MgLa$_6$Sn (space group P4/mmm, #123) was studied in HSE (remark: doubtful: it includes the strain energy of another functional's geometry), where its heat of formation equals -0.27 eV per atom.
Within PET-OMat-S (machine-learned potential), Sc$_3$Mn$_2$CuPb$_3$ (space group Amm2, #38) is found to have a heat of formation of -0.11 eV per atom.
In2Sn2O7 (space group C2/m) was studied in GGA-PBEsol, where its heat of formation equals -1.57 eV per atom.
Within r²SCAN, InGa$_2$P$_2$Sb (space group Cm, #8) is found to have a heat of formation of -0.30 eV per atom.
Within HSE06+D3(BJ), a freestanding sheet of Zr$_3$TiTe$_8$ (space group R$\bar{3}$m, #166) (1-layer-thick film) (remark: doubtful: it includes the strain energy of another functional's geometry) is found to have a heat of formation of -0.76 eV per atom.
ScAgTe$_2$ (space group P$\bar{4}$2$_1$m, #113) was studied in r²SCAN, where its heat of formation equals -0.93 eV per atom.
As2OS2 (space group P1) was studied in rVV10, where its heat of formation equals -0.56 eV per atom.
BaMoFeP$_2$ (space group I$\bar{4}$m2, #119) was studied in SevenNet-l3i5 (machine-learned potential), where its heat of formation equals -0.71 eV per atom.
Within HSE, ZrOsAs (space group P$\bar{6}$2m, #189) (remark: doubtful: it includes the strain energy of another functional's geometry) is found to have a heat of formation of -0.82 eV per atom.
Within rev-vdW-DF2, Ba$_4$PoI$_4$ (space group C2/m, #12) (remark: doubtful: it includes the strain energy of another functional's geometry) is found to have a heat of formation of -1.77 eV per atom.
Sn4Sb2Te5Se3 (space group P1) was studied in GGA-PBEsol, where its heat of formation equals -0.19 eV per atom.
ScPtAl (space group Pnma, #62) was studied in optPBE-vdW (remark: doubtful: it includes the strain energy of another functional's geometry), where its heat of formation equals -1.17 eV per atom.
Ni$_3$CuAl$_2$ (space group Cmmm, #65) was studied in r²SCAN, where its heat of formation equals -0.42 eV per atom.
Within GGA-PBEsol, WPO$_4$F (space group C2/c, #15) is found to have a heat of formation of -2.03 eV per atom.
CsPbBiCl$_6$ (space group P312, #149) was studied in r²SCAN, where its heat of formation equals -1.51 eV per atom.
Within HSE, Ir4Rh4Zn4AlIn3 (space group P-43m) is found to have a heat of formation of -0.53 eV per atom.
Hg$_3$TeSe$_2$ (space group Cmc2$_1$, #36) was studied in PET-OMAD-S (machine-learned potential), where its heat of formation equals -0.17 eV per atom.
NbCrB8 (space group C2/m) was studied in HSE, where its heat of formation equals -0.05 eV per atom.
Within HSE, FePtCu (space group Imm2, #44) (remark: doubtful: it includes the strain energy of another functional's geometry) is found to have a heat of formation of -0.32 eV per atom.
Within BEEF-vdW, LaRhGe (space group I4$_1$md, #109) (remark: doubtful: it includes the strain energy of another functional's geometry) is found to have a heat of formation of -0.87 eV per atom.
NaLiBa$_2$Nb$_4$O$_{12}$ (space group I4/mmm, #139) was studied in r²SCAN, where its heat of formation equals -2.96 eV per atom.
Within optPBE-vdW, Ir2AuZn3 (space group P4/mmm) (remark: doubtful: it includes the strain energy of another functional's geometry) is found to have a heat of formation of -0.15 eV per atom.
Within r²SCAN, Mg2SnSiN4 (space group P2221) is found to have a heat of formation of -0.87 eV per atom.
Mg2Ge2PSb3 (space group C2) was studied in PET-OMat-S (machine-learned potential), where its heat of formation equals -0.11 eV per atom.